First-principles data

hafnium zirconate (space group Pc, no. 7), F(O)–Sc(Hf), polar orthorhombic phase, Hf and Zr in alternate (001) planes, charge 0, on the O site with 2 Hf at 2.04 to 2.13 Å and 1 Zr at 2.17 Å, atom: Sc with 6 O at 2.11 to 2.31 Å and 1 F at 2.15 Å, part of the defect
functional: r2SCAN ΔSCF
remark: such values missed their lab check, which had only other elements
ΔEB(Sc 2p) relative to Sc_Hf (q = -1): 0.37 eV
Sc 2p BE shift due to initial-state effects, relative to the Sc-on-Hf defect at q = -1: 0.34 eV
Sc 2p XPS shift due to final-state effects (referenced to scandium substituting for hafnium in the -1 charge state): 0.03 eV